Relaxed structures from a DFT study of these cases:
- tetrakis(ethylmethylamido)hafnium adsorbed on Ru(0001), with a full layer of H in fcc hollows
- the reaction Hf(NEtMe)4 → C12H31HfN4* + H* (by C-H scission; Hf(NEtMe)4 = tetrakis(ethylmethylamido)hafnium) on Ru(0001), with a full layer of H in fcc hollows
- the reaction Hf(NEtMe)4 → Hf(NEtMe)3* + NEtMe* (Hf(NEtMe)4 = tetrakis(ethylmethylamido)hafnium) on Ru(0001), with a full layer of H in fcc hollows

They can include metastable forms and reference structures, such as a clean host or a free molecule. Learned potentials proposed many of the starting structures, and made any amorphous part.

A slab (C12H48HfN4Ru64), relaxed in r2SCAN+rVV10 with the first 32 atoms held:
129
Lattice="10.788 0 0 -5.394 9.3427 0 0 0 30" pbc="T T F"
Ru 0 1.557 6
Ru 2.697 1.557 6
Ru 5.394 1.557 6
Ru 8.091 1.557 6
Ru -1.348 3.893 6
Ru 1.348 3.893 6
Ru 4.045 3.893 6
Ru 6.743 3.893 6
Ru -2.697 6.228 6
Ru 0 6.228 6
Ru 2.697 6.228 6
Ru 5.394 6.228 6
Ru -4.045 8.564 6
Ru -1.348 8.564 6
Ru 1.348 8.564 6
Ru 4.045 8.564 6
Ru 1.348 0.779 8.126
Ru 4.045 0.779 8.126
Ru 6.743 0.779 8.126
Ru 9.44 0.779 8.126
Ru 0 3.114 8.126
Ru 2.697 3.114 8.126
Ru 5.394 3.114 8.126
Ru 8.091 3.114 8.126
Ru -1.348 5.45 8.126
Ru 1.348 5.45 8.126
Ru 4.045 5.45 8.126
Ru 6.743 5.45 8.126
Ru -2.697 7.786 8.126
Ru 0 7.786 8.126
Ru 2.697 7.786 8.126
Ru 5.394 7.786 8.126
Ru -0.003 1.559 10.233
Ru 2.694 1.558 10.236
Ru 5.389 1.558 10.237
Ru 8.088 1.56 10.228
Ru -1.35 3.894 10.231
Ru 1.346 3.895 10.235
Ru 4.043 3.894 10.236
Ru 6.739 3.895 10.235
Ru -2.699 6.23 10.236
Ru -0.004 6.231 10.238
Ru 2.693 6.23 10.234
Ru 5.391 6.231 10.233
Ru -4.048 8.565 10.236
Ru -1.352 8.566 10.235
Ru 1.344 8.565 10.235
Ru 4.042 8.566 10.236
Ru 1.348 0.783 12.339
Ru 4.042 0.779 12.35
Ru 6.742 0.777 12.339
Ru 9.434 0.783 12.34
Ru -0.002 3.114 12.343
Ru 2.695 3.114 12.348
Ru 5.391 3.118 12.341
Ru 8.091 3.114 12.34
Ru -1.352 5.451 12.34
Ru 1.348 5.452 12.345
Ru 4.043 5.452 12.346
Ru 6.739 5.453 12.345
Ru -2.698 7.784 12.35
Ru -0.004 7.786 12.349
Ru 2.696 7.787 12.344
Ru 5.39 7.782 12.342
H 10.766 0.012 13.343
H 5.398 0.006 13.377
H 8.095 0.002 13.379
H -1.351 2.342 13.383
H 1.343 2.342 13.383
H 4.037 2.329 13.369
H 6.761 2.338 13.352
H 0.01 4.66 13.365
H 2.701 4.673 13.383
H 5.39 4.683 13.381
H 8.069 4.657 13.37
H -4.035 7.007 13.384
H -1.351 7.015 13.382
H 1.345 7.014 13.369
H 4.035 7.005 13.383
H -2.7 9.332 13.38
H 5.483 2.684 15.24
H -1.161 5.166 15.194
H 1.272 0.361 15.275
H 6.296 1.148 15.433
H 1.008 6.02 15.427
H 5.636 8.291 15.351
H 3.032 2.7 15.502
H 1.485 8.457 15.516
C 5.641 1.856 15.95
H -2.536 5.948 15.975
C -4.628 9.033 15.981
H 9.83 0.985 16.053
C -1.475 5.721 16.092
N 4.37 1.217 16.232
C 0.723 6.607 16.318
N -0.688 6.929 16.257
C 3.304 2.187 16.438
C 1.598 7.841 16.412
H 2.652 7.567 16.488
C -0.277 0.493 16.755
H 2.396 1.701 16.815
N -3.625 8.363 16.78
Hf -1.604 8.681 16.822
H 7.3 2.87 16.895
H -1.353 5.034 16.946
H 6.027 6.6 17.056
C 6.361 2.39 17.186
H 3.577 2.957 17.173
H 0.917 5.944 17.181
H 1.344 8.442 17.293
H 0.193 1.263 17.373
H 4.516 9.2 17.408
C -4.176 7.331 17.639
H 5.759 3.132 17.716
H 6.587 1.578 17.881
H -3.377 6.782 18.146
H 5.957 7.734 18.423
N -1.172 8.668 18.817
H -0.68 6.636 18.927
H 4.081 1.394 18.995
C 4.052 0.512 19.642
C -0.875 7.481 19.591
H 1.894 0.461 19.769
H 0.018 7.629 20.217
H 4.908 0.608 20.33
H -1.695 7.188 20.262
C 2.751 0.53 20.444
H 2.665 1.454 21.02
H -2.697 9.039 21.145

A slab (C12H48HfN4Ru64), relaxed in r2SCAN+rVV10 with the first 32 atoms held:
129
Lattice="10.788 0 0 -5.394 9.3427 0 0 0 30" pbc="T T F"
Ru 0 1.557 6
Ru 2.697 1.557 6
Ru 5.394 1.557 6
Ru 8.091 1.557 6
Ru -1.348 3.893 6
Ru 1.348 3.893 6
Ru 4.045 3.893 6
Ru 6.743 3.893 6
Ru -2.697 6.228 6
Ru 0 6.228 6
Ru 2.697 6.228 6
Ru 5.394 6.228 6
Ru -4.045 8.564 6
Ru -1.348 8.564 6
Ru 1.348 8.564 6
Ru 4.045 8.564 6
Ru 1.348 0.779 8.126
Ru 4.045 0.779 8.126
Ru 6.743 0.779 8.126
Ru 9.44 0.779 8.126
Ru 0 3.114 8.126
Ru 2.697 3.114 8.126
Ru 5.394 3.114 8.126
Ru 8.091 3.114 8.126
Ru -1.348 5.45 8.126
Ru 1.348 5.45 8.126
Ru 4.045 5.45 8.126
Ru 6.743 5.45 8.126
Ru -2.697 7.786 8.126
Ru 0 7.786 8.126
Ru 2.697 7.786 8.126
Ru 5.394 7.786 8.126
Ru -0.004 1.559 10.237
Ru 2.692 1.559 10.235
Ru 5.391 1.559 10.233
Ru 8.087 1.558 10.231
Ru -1.351 3.895 10.236
Ru 1.346 3.894 10.234
Ru 4.042 3.895 10.235
Ru 6.74 3.895 10.228
Ru -2.7 6.232 10.237
Ru -0.004 6.231 10.236
Ru 2.694 6.231 10.235
Ru 5.39 6.231 10.235
Ru -4.049 8.567 10.236
Ru -1.353 8.566 10.236
Ru 1.345 8.566 10.235
Ru 4.043 8.566 10.238
Ru 4.044 0.776 12.338
Ru 6.739 0.78 12.342
Ru 9.437 0.781 12.341
Ru -0.001 3.117 12.347
Ru 2.691 3.119 12.341
Ru 5.396 3.117 12.34
Ru 8.087 3.114 12.34
Ru -1.348 5.452 12.34
Ru 1.346 5.451 12.345
Ru 4.043 5.45 12.344
Ru 6.736 5.452 12.34
Ru -0.003 7.787 12.345
Ru 2.693 7.785 12.346
Ru 5.393 7.788 12.349
Ru 1.344 0.78 12.351
Ru -2.7 7.789 12.351
H 4.064 2.348 13.341
H 8.078 4.654 13.35
H 0.006 -0.001 13.384
H 2.684 0.006 13.382
H 5.396 0.003 13.381
H 1.338 2.327 13.386
H 6.742 2.336 13.383
H -1.353 2.363 13.371
H 0.006 4.667 13.383
H 2.695 4.681 13.383
H 5.389 4.666 13.38
H -1.354 7.021 13.37
H 1.343 7.005 13.383
H 4.046 7.006 13.368
H 6.743 7.002 13.38
H 2.676 9.338 13.367
H 9.098 0.734 15.189
H -1.724 5.593 15.249
H 3.754 1.008 15.281
H 3.056 2.612 15.328
H 7.322 5.653 15.393
H 3.375 7.77 15.425
H 5.255 6.146 15.531
H -0.503 7.716 15.575
C -2.541 5.857 15.94
H -0.32 1.542 15.953
C 3.423 1.793 15.972
C 9.743 0.736 16.082
H 5.409 2.63 16.06
N -2.471 7.272 16.252
C 4.024 7.732 16.318
N 5.005 8.797 16.252
C 4.661 6.361 16.423
H 3.901 5.582 16.505
C -1.104 7.711 16.499
N 2.327 1.278 16.764
C 4.633 2.298 16.755
H 8.262 3.896 16.848
Hf -3.81 8.714 16.824
H 9.093 0.981 16.939
H -1.087 8.732 16.901
H 1.37 3.149 16.991
C -2.475 4.943 17.162
H -0.587 7.076 17.231
H 3.351 7.899 17.178
H 5.307 6.291 17.306
H 5.054 1.51 17.386
H 4.379 3.145 17.396
C 1.703 2.29 17.595
H -1.546 5.078 17.72
H 7.479 5.142 17.838
H 0.822 1.886 18.104
H 2.373 2.67 18.377
N -4.046 8.363 18.821
H 4.748 8.999 18.919
H -2.213 7.399 19.016
C 5.572 8.739 19.587
C -2.951 7.893 19.655
H 3.533 0.414 19.767
H 0.353 0.259 20.246
H 5.236 7.908 20.227
H -3.322 7.121 20.349
C -2.256 8.999 20.448
H -1.427 8.593 21.033
H 2.454 0.148 21.14

A slab (C12H48HfN4Ru64), relaxed in r2SCAN+rVV10 with the first 32 atoms held:
129
Lattice="10.788 0 0 -5.394 9.3427 0 0 0 30" pbc="T T F"
Ru 0 1.557 6
Ru 2.697 1.557 6
Ru 5.394 1.557 6
Ru 8.091 1.557 6
Ru -1.348 3.893 6
Ru 1.348 3.893 6
Ru 4.045 3.893 6
Ru 6.743 3.893 6
Ru -2.697 6.228 6
Ru 0 6.228 6
Ru 2.697 6.228 6
Ru 5.394 6.228 6
Ru -4.045 8.564 6
Ru -1.348 8.564 6
Ru 1.348 8.564 6
Ru 4.045 8.564 6
Ru 1.348 0.779 8.126
Ru 4.045 0.779 8.126
Ru 6.743 0.779 8.126
Ru 9.44 0.779 8.126
Ru 0 3.114 8.126
Ru 2.697 3.114 8.126
Ru 5.394 3.114 8.126
Ru 8.091 3.114 8.126
Ru -1.348 5.45 8.126
Ru 1.348 5.45 8.126
Ru 4.045 5.45 8.126
Ru 6.743 5.45 8.126
Ru -2.697 7.786 8.126
Ru 0 7.786 8.126
Ru 2.697 7.786 8.126
Ru 5.394 7.786 8.126
Ru -0.003 1.559 10.238
Ru 2.694 1.559 10.233
Ru 5.39 1.56 10.233
Ru 8.088 1.56 10.233
Ru -1.351 3.894 10.235
Ru 1.345 3.895 10.238
Ru 4.042 3.895 10.233
Ru 6.739 3.895 10.236
Ru -2.7 6.23 10.234
Ru -0.002 6.23 10.236
Ru 2.694 6.231 10.236
Ru 5.391 6.23 10.233
Ru -4.049 8.567 10.235
Ru -1.352 8.566 10.235
Ru 1.345 8.566 10.234
Ru 4.043 8.566 10.234
Ru 1.348 0.78 12.343
Ru 4.043 0.781 12.345
Ru 6.741 0.779 12.336
Ru 9.437 0.781 12.346
Ru -0.004 3.117 12.348
Ru 2.697 3.115 12.344
Ru 5.39 3.116 12.343
Ru 8.091 3.117 12.343
Ru -1.35 5.45 12.345
Ru 1.346 5.452 12.347
Ru 4.045 5.451 12.344
Ru 6.741 5.453 12.344
Ru -2.699 7.787 12.344
Ru -0.002 7.788 12.341
Ru 2.695 7.788 12.345
Ru 5.392 7.786 12.341
H 5.384 0.004 13.37
H 4.043 2.335 13.385
H 9.427 2.33 13.377
H 1.354 2.352 13.372
H 6.738 2.351 13.359
H -0.009 4.676 13.384
H 2.702 4.66 13.372
H 5.399 4.667 13.379
H 8.089 4.672 13.382
H -4.049 7.012 13.382
H -1.353 7.006 13.376
H 1.351 7.022 13.365
H 4.039 7.02 13.372
H -2.679 9.334 13.376
H 2.7 9.336 13.37
H 5.369 9.335 13.358
H 1.199 0.672 15.156
H 7.119 0.84 15.222
H 1.683 5.773 15.242
H 4.184 5.833 15.344
H -0.14 2.547 15.401
H 0.36 7.886 15.517
H -4.746 8.434 15.656
H 5.502 1.07 15.887
H 6.685 2.399 15.9
C 0.756 0.125 16.006
C 6.564 1.315 16.046
H -0.513 6.474 16.115
C 1.63 6.285 16.22
N 10.232 0.675 16.296
C -0.54 2.126 16.339
C 0.36 7.108 16.286
C 4.02 6.243 16.352
N 2.829 7.069 16.426
H 9.238 2.521 16.472
H 4.92 6.816 16.616
H -2.688 9.09 16.864
H 3.965 5.392 17.049
H 1.59 5.474 16.968
Hf 3.251 8.953 17.114
C 1.742 0.161 17.173
H 0.082 2.524 17.156
N 7.053 0.838 17.322
H 0.251 7.596 17.259
H 1.914 1.182 17.521
H 6.093 3.413 17.865
H -4.03 8.916 18.013
H 5.236 1.093 18.331
C 6.305 1.327 18.464
C 6.462 2.826 18.709
H 7.514 3.077 18.863
N 3.791 8.594 19.031
H 3.459 6.547 19.101
H 9.892 1.226 19.152
H 6.643 0.778 19.348
H 5.901 3.132 19.594
C 9.748 0.351 19.794
C 3.653 7.368 19.797
H 10.732 0.09 20.212
H 4.606 7.138 20.301
H 1.573 7.591 20.345
H 9.105 0.664 20.627
C 2.532 7.408 20.834
H 2.47 6.458 21.369
H 2.693 8.194 21.573

A slab (C12H48HfN4Ru64), relaxed in r2SCAN+rVV10 with the first 32 atoms held:
129
Lattice="10.788 0 0 -5.394 9.3427 0 0 0 30" pbc="T T F"
Ru 0 1.557 6
Ru 2.697 1.557 6
Ru 5.394 1.557 6
Ru 8.091 1.557 6
Ru -1.348 3.893 6
Ru 1.348 3.893 6
Ru 4.045 3.893 6
Ru 6.743 3.893 6
Ru -2.697 6.228 6
Ru 0 6.228 6
Ru 2.697 6.228 6
Ru 5.394 6.228 6
Ru -4.045 8.564 6
Ru -1.348 8.564 6
Ru 1.348 8.564 6
Ru 4.045 8.564 6
Ru 1.348 0.779 8.126
Ru 4.045 0.779 8.126
Ru 6.743 0.779 8.126
Ru 9.44 0.779 8.126
Ru 0 3.114 8.126
Ru 2.697 3.114 8.126
Ru 5.394 3.114 8.126
Ru 8.091 3.114 8.126
Ru -1.348 5.45 8.126
Ru 1.348 5.45 8.126
Ru 4.045 5.45 8.126
Ru 6.743 5.45 8.126
Ru -2.697 7.786 8.126
Ru 0 7.786 8.126
Ru 2.697 7.786 8.126
Ru 5.394 7.786 8.126
Ru -0.003 1.559 10.236
Ru 2.694 1.559 10.236
Ru 5.391 1.56 10.237
Ru 8.087 1.56 10.233
Ru -1.353 3.895 10.235
Ru 1.346 3.894 10.235
Ru 4.043 3.895 10.236
Ru 6.74 3.895 10.228
Ru -2.701 6.229 10.24
Ru -0.004 6.229 10.233
Ru 2.694 6.23 10.236
Ru 5.392 6.23 10.237
Ru -4.047 8.567 10.234
Ru -1.352 8.566 10.234
Ru 1.345 8.566 10.231
Ru 4.043 8.566 10.234
Ru 1.348 0.78 12.344
Ru 4.043 0.776 12.342
Ru 6.743 0.778 12.342
Ru 9.437 0.779 12.343
Ru -0.001 3.117 12.345
Ru 2.693 3.118 12.348
Ru 5.393 3.121 12.345
Ru 8.086 3.118 12.339
Ru 4.045 5.45 12.345
Ru -1.349 5.45 12.346
Ru 1.345 5.451 12.344
Ru -2.697 7.79 12.344
Ru -0.002 7.787 12.342
Ru 2.692 7.79 12.34
Ru 5.391 7.789 12.344
Ru 6.738 5.447 12.35
H 4.071 2.34 13.349
H 0 0.021 13.373
H 2.685 0.009 13.386
H 8.088 0.001 13.382
H -1.346 2.337 13.364
H 1.328 2.325 13.379
H 6.725 2.327 13.37
H -2.696 4.681 13.382
H 0.001 4.67 13.387
H 2.692 4.694 13.372
H 5.38 4.673 13.394
H -1.342 7.006 13.376
H 1.347 7.007 13.379
H 4.034 7.008 13.356
H 6.744 6.991 13.356
H 0.009 9.335 13.37
H 2.965 3.066 15.048
H 5.512 7.691 15.105
H 4.523 1.074 15.23
H 7.763 2.773 15.327
H -2.919 7.268 15.314
H 9.342 0.909 15.516
H 3.735 5.959 15.471
H -1.453 3.382 15.807
H 3.237 7.545 16.042
H 6.045 1.354 16.077
C 3.204 3.14 16.128
C 5.37 7.216 16.097
C 4.962 1.482 16.154
C 8.477 2.785 16.167
C -3.1 6.709 16.246
C 3.942 6.731 16.219
N 4.617 2.882 16.335
H -2.349 5.918 16.308
N 6.342 6.162 16.282
C 8.944 1.356 16.432
H 2.989 4.175 16.41
H 2.312 1.186 16.524
H 1.214 2.552 16.684
H 8.119 0.736 16.791
H 5.554 8.026 16.826
C 2.238 2.219 16.87
H 4.611 0.849 16.981
Hf 6.013 4.255 17.026
H -2.93 7.414 17.076
H 9.737 1.331 17.182
H 3.746 6.321 17.216
N 7.849 3.441 17.302
H 2.415 2.237 17.949
H -1.114 4.136 18.105
C -2.042 3.634 18.423
H 9.035 2.69 18.903
N 5.396 4.678 18.909
H 5.993 6.686 18.904
H 4.458 2.833 19.094
H 8.268 4.255 19.182
C 5.59 5.941 19.593
C 4.735 3.676 19.735
H 4.639 6.328 19.991
H 3.792 4.089 20.132
H 6.287 5.865 20.438
H 6.51 2.715 20.511
C 5.586 3.157 20.89
H 5.044 2.392 21.45
H 5.85 3.952 21.589

A slab (C12H48HfN4Ru64), relaxed in r2SCAN+rVV10 with the first 32 atoms held:
129
Lattice="10.788 0 0 -5.394 9.3427 0 0 0 30" pbc="T T F"
Ru 0 1.557 6
Ru 2.697 1.557 6
Ru 5.394 1.557 6
Ru 8.091 1.557 6
Ru -1.348 3.893 6
Ru 1.348 3.893 6
Ru 4.045 3.893 6
Ru 6.743 3.893 6
Ru -2.697 6.228 6
Ru 0 6.228 6
Ru 2.697 6.228 6
Ru 5.394 6.228 6
Ru -4.045 8.564 6
Ru -1.348 8.564 6
Ru 1.348 8.564 6
Ru 4.045 8.564 6
Ru 1.348 0.779 8.126
Ru 4.045 0.779 8.126
Ru 6.743 0.779 8.126
Ru 9.44 0.779 8.126
Ru 0 3.114 8.126
Ru 2.697 3.114 8.126
Ru 5.394 3.114 8.126
Ru 8.091 3.114 8.126
Ru -1.348 5.45 8.126
Ru 1.348 5.45 8.126
Ru 4.045 5.45 8.126
Ru 6.743 5.45 8.126
Ru -2.697 7.786 8.126
Ru 0 7.786 8.126
Ru 2.697 7.786 8.126
Ru 5.394 7.786 8.126
Ru -0.004 1.559 10.238
Ru 2.694 1.559 10.236
Ru 5.39 1.56 10.237
Ru 8.088 1.56 10.237
Ru -1.351 3.895 10.234
Ru 1.345 3.894 10.233
Ru 4.042 3.895 10.238
Ru 6.74 3.894 10.238
Ru -2.701 6.231 10.236
Ru -0.003 6.23 10.23
Ru 2.694 6.23 10.235
Ru 5.39 6.23 10.232
Ru -4.048 8.567 10.232
Ru -1.352 8.566 10.235
Ru 1.345 8.567 10.233
Ru 4.042 8.567 10.233
Ru 1.347 0.779 12.346
Ru 4.042 0.78 12.346
Ru 6.74 0.781 12.345
Ru 9.437 0.778 12.345
Ru -0.001 3.117 12.345
Ru 2.694 3.116 12.346
Ru 8.088 3.115 12.349
Ru -1.347 5.453 12.341
Ru 1.343 5.451 12.34
Ru 4.046 5.452 12.34
Ru 6.737 5.453 12.341
Ru -2.702 7.789 12.344
Ru -0.001 7.786 12.337
Ru 2.694 7.788 12.343
Ru 5.392 7.787 12.342
Ru 5.393 3.115 12.351
H -0.001 0.001 13.38
H 2.697 0.004 13.386
H 5.395 0.003 13.373
H -1.326 2.328 13.369
H 1.329 2.328 13.375
H 4.055 2.331 13.376
H 6.726 2.326 13.386
H -2.698 4.702 13.359
H -0.003 4.673 13.388
H 2.686 4.682 13.359
H 5.397 4.663 13.377
H -1.367 7.004 13.365
H 1.36 6.999 13.37
H 4.041 7.027 13.371
H 6.737 7.011 13.38
H 2.685 9.338 13.376
H 8.21 3.284 15.05
H 2.67 3.231 15.185
H -0.255 7.208 15.29
H 4.342 5.648 15.418
H 8.443 0.88 15.527
H 2.596 5.504 15.631
H 4.779 0.258 15.717
H 6.244 4.646 15.792
H -3.042 5.571 15.857
H 2.927 1.703 16.019
C 8.002 3.445 16.127
C 2.819 2.78 16.181
C 3.536 5.696 16.153
C 0.073 7.639 16.238
H 1.138 7.865 16.151
C 7.211 4.725 16.294
H 3.491 6.717 16.544
C 8.202 1.119 16.575
H -1.789 3.555 16.591
H -1.811 8.628 16.566
C -0.738 8.891 16.553
N 7.34 2.285 16.673
H 1.885 2.943 16.746
N 3.965 3.322 16.871
H 7.725 0.245 17.021
H -0.057 6.873 17.005
H 9.159 1.29 17.091
C 3.764 4.702 17.288
H 7.039 4.948 17.353
Hf 5.517 2.18 17.63
N 5.029 0.219 17.793
H 4.632 5.018 17.878
H 2.893 4.761 17.966
H 0.212 7.88 18.956
C -0.488 8.724 18.967
H -1.503 8.306 19.06
H 7.982 3.124 19.152
H 3.148 3.188 19.389
N 5.927 2.855 19.506
H 3.512 1.543 19.918
H -0.276 9.306 19.864
C 7.251 3.257 19.95
C 3.548 2.595 20.212
H 7.268 4.313 20.26
C 4.96 3.026 20.578
H 7.579 2.663 20.816
H 4.943 4.081 20.899
H 2.885 2.72 21.068
H 5.293 2.453 21.459

A slab (C12H48HfN4Ru64), relaxed in r2SCAN+rVV10 with the first 32 atoms held:
129
Lattice="10.788 0 0 -5.394 9.3427 0 0 0 30" pbc="T T F"
Ru 0 1.557 6
Ru 2.697 1.557 6
Ru 5.394 1.557 6
Ru 8.091 1.557 6
Ru -1.348 3.893 6
Ru 1.348 3.893 6
Ru 4.045 3.893 6
Ru 6.743 3.893 6
Ru -2.697 6.228 6
Ru 0 6.228 6
Ru 2.697 6.228 6
Ru 5.394 6.228 6
Ru -4.045 8.564 6
Ru -1.348 8.564 6
Ru 1.348 8.564 6
Ru 4.045 8.564 6
Ru 1.348 0.779 8.126
Ru 4.045 0.779 8.126
Ru 6.743 0.779 8.126
Ru 9.44 0.779 8.126
Ru 0 3.114 8.126
Ru 2.697 3.114 8.126
Ru 5.394 3.114 8.126
Ru 8.091 3.114 8.126
Ru -1.348 5.45 8.126
Ru 1.348 5.45 8.126
Ru 4.045 5.45 8.126
Ru 6.743 5.45 8.126
Ru -2.697 7.786 8.126
Ru 0 7.786 8.126
Ru 2.697 7.786 8.126
Ru 5.394 7.786 8.126
Ru -0.004 1.56 10.242
Ru 2.693 1.56 10.234
Ru 5.391 1.56 10.233
Ru 8.089 1.559 10.236
Ru -1.351 3.895 10.238
Ru 1.347 3.895 10.235
Ru 4.042 3.896 10.234
Ru 6.74 3.896 10.233
Ru -2.7 6.231 10.237
Ru -0.004 6.23 10.231
Ru 2.693 6.231 10.236
Ru 5.39 6.23 10.233
Ru -4.048 8.567 10.233
Ru -1.352 8.565 10.232
Ru 1.346 8.566 10.232
Ru 4.042 8.567 10.236
Ru 1.35 0.78 12.346
Ru 4.042 0.778 12.341
Ru 6.741 0.779 12.341
Ru 9.437 0.779 12.348
Ru 2.695 3.114 12.344
Ru 5.394 3.117 12.34
Ru 8.087 3.118 12.344
Ru -1.348 5.452 12.346
Ru 1.342 5.451 12.343
Ru 4.047 5.453 12.341
Ru 6.738 5.451 12.345
Ru -2.701 7.789 12.344
Ru -0.001 7.785 12.339
Ru 2.692 7.789 12.345
Ru 5.392 7.786 12.343
Ru -0.003 3.118 12.356
H 2.703 0.004 13.386
H 5.393 0.007 13.368
H -1.333 2.349 13.363
H 1.334 2.332 13.379
H 4.074 2.317 13.359
H 6.718 2.325 13.368
H -2.698 4.691 13.375
H 0 4.675 13.39
H 2.679 4.69 13.353
H 5.392 4.666 13.384
H -4.047 7.009 13.382
H -1.355 7.013 13.37
H 1.347 7.005 13.381
H 4.045 7.021 13.375
H -5.388 9.335 13.369
H 2.676 9.338 13.38
H 3.058 3.184 15.005
H 8.076 2.898 15.098
H 9.468 0.977 15.153
H 3.201 5.793 15.283
H 1.134 1.051 15.538
H -0.296 6.064 15.532
H -0.602 8.486 15.499
H -1.934 6.46 16.027
C 8.443 3.149 16.109
C 3.072 3.271 16.108
H 5.054 4.176 16.072
C 9.862 1.257 16.15
H 5.044 2.424 16.243
H -2.434 4.232 16.226
H -4.967 8.926 16.207
C 0.46 0.67 16.311
N -0.982 2.694 16.303
C 2.813 5.684 16.306
C -0.879 6.52 16.353
H 2.637 2.337 16.483
C 4.532 3.341 16.545
N 2.225 4.375 16.525
H 2.064 6.464 16.458
C -0.49 7.991 16.466
H 7.748 2.668 16.817
H 0.547 8.103 16.793
H 9.169 0.783 16.869
H 3.645 5.886 16.993
Hf 0.342 4.014 17.24
H -1.131 8.512 17.181
H 0.879 0.905 17.295
H 4.624 3.448 17.629
N -0.67 5.735 17.561
H -2.51 6.258 18.457
C -1.438 6.183 18.7
N 0.635 3.138 19.041
H -1.428 2.746 19.119
H 2.707 3.106 19.053
H -1.116 7.167 19.064
H -1.326 5.479 19.526
C -0.527 2.597 19.723
C 1.884 2.891 19.74
H -0.424 1.514 19.893
H 1.955 1.822 20.001
H -0.708 3.07 20.697
H 2.027 4.792 20.757
C 2.064 3.729 21.003
H 3.027 3.515 21.472
H 1.285 3.523 21.738

A slab (C12H48HfN4Ru64, net moment 0.8 μB), relaxed in r2SCAN+rVV10 with the first 32 atoms held:
129
Lattice="10.788 0 0 -5.394 9.3427 0 0 0 30" pbc="T T F"
Ru 0 1.557 6
Ru 2.697 1.557 6
Ru 5.394 1.557 6
Ru 8.091 1.557 6
Ru -1.348 3.893 6
Ru 1.348 3.893 6
Ru 4.045 3.893 6
Ru 6.743 3.893 6
Ru -2.697 6.228 6
Ru 0 6.228 6
Ru 2.697 6.228 6
Ru 5.394 6.228 6
Ru -4.045 8.564 6
Ru -1.348 8.564 6
Ru 1.348 8.564 6
Ru 4.045 8.564 6
Ru 1.348 0.779 8.126
Ru 4.045 0.779 8.126
Ru 6.743 0.779 8.126
Ru 9.44 0.779 8.126
Ru 0 3.114 8.126
Ru 2.697 3.114 8.126
Ru 5.394 3.114 8.126
Ru 8.091 3.114 8.126
Ru -1.348 5.45 8.126
Ru 1.348 5.45 8.126
Ru 4.045 5.45 8.126
Ru 6.743 5.45 8.126
Ru -2.697 7.786 8.126
Ru 0 7.786 8.126
Ru 2.697 7.786 8.126
Ru 5.394 7.786 8.126
Ru 0 1.559 10.231
Ru 2.694 1.553 10.237
Ru 5.389 1.557 10.228
Ru 8.088 1.557 10.226
Ru -1.348 3.892 10.238
Ru 1.345 3.896 10.226
Ru 4.043 3.893 10.223
Ru 6.739 3.891 10.226
Ru -0.009 6.234 10.239
Ru 2.691 6.228 10.229
Ru 5.4 6.234 10.233
Ru -2.697 6.252 10.249
Ru -4.029 8.557 10.247
Ru -1.368 8.558 10.243
Ru 1.344 8.567 10.225
Ru 4.039 8.567 10.226
Ru 1.334 0.776 12.33
Ru 4.048 0.779 12.328
Ru 6.74 0.781 12.338
Ru 9.427 0.78 12.333
Ru 5.4 3.108 12.332
Ru 8.08 3.106 12.328
Ru -1.348 5.441 12.325
Ru 6.727 5.444 12.331
Ru 4.056 5.454 12.318
Ru 0.002 7.79 12.333
Ru 2.684 7.797 12.328
Ru 5.379 7.781 12.327
Ru -0.007 3.115 12.355
Ru 2.69 3.116 12.376
Ru 1.34 5.457 12.359
Ru -2.719 7.771 12.799
H 8.069 4.666 13.35
H 4.031 7.008 13.326
H 8.086 0.01 13.382
H 10.77 0 13.361
H 2.696 0.158 13.365
H 6.734 2.332 13.384
H 9.441 2.329 13.361
H 1.388 2.362 13.421
H 4.016 2.384 13.356
H 0.028 4.649 13.411
H 2.717 4.678 13.365
H 5.393 4.666 13.368
H -1.195 6.934 13.362
H 6.523 6.871 13.391
H 1.346 7.005 13.366
H -0.01 9.338 13.381
N -2.816 7.691 14.814
H 1.533 0.134 15.097
H -1.536 6.066 15.147
H 5.223 7.642 15.168
H 3.274 1.28 15.295
H -1.233 3.827 15.263
Hf 1.815 3.834 15.254
H 2.7 7.389 15.281
H -3.24 5.691 15.354
H 3.671 5.929 15.387
C -2.483 6.473 15.51
H 4.925 1.781 15.573
H -0.036 7.77 15.564
C -3.658 8.547 15.633
H 9.179 2.215 15.855
H 5.658 4.707 15.903
C 2.881 6.494 15.894
C 3.916 1.804 16.003
C 5.802 7.924 16.048
C -1.064 3.14 16.095
N 1.695 5.682 16.065
N 3.441 3.156 16.244
N 0.353 2.883 16.285
H -3.087 8.802 16.538
H 6.237 3.208 16.627
H -2.404 6.66 16.588
C 0.331 7.715 16.592
H 5.218 8.653 16.613
H 5.941 7.038 16.669
H 1.168 8.409 16.685
C 5.668 4.119 16.823
H 3.931 1.223 16.939
H 3.28 6.821 16.866
H -1.524 3.58 16.991
H -0.149 5.649 17.014
C 0.734 6.291 16.97
C 4.239 3.818 17.267
H -0.462 8.066 17.258
H 1.537 1.543 17.376
C 0.595 2.086 17.485
H -0.199 1.332 17.582
H 3.741 4.746 17.554
H 6.199 4.683 17.594
H 1.16 6.306 17.988
H 4.262 3.183 18.167
H 1.489 3.636 18.69
C 0.657 2.931 18.755
H -0.262 3.503 18.899
H 0.803 2.301 19.635
